Simulation summary

1. SrHgPBr (#25): MACE-MPA-0+D3(BJ) (machine-learned potential) heat of formation -0.96 eV/atom
2. Ti4BNS2 (P-3m1): PET-OMat-S (machine-learned potential) heat of formation -1.34 eV/atom
3. AgHgPS3 (#9): DFT (PBEsol) heat of formation -0.17 eV/atom
4. Ru2CoNi (#123): PET-OMat-S (machine-learned potential) heat of formation 0.30 eV/atom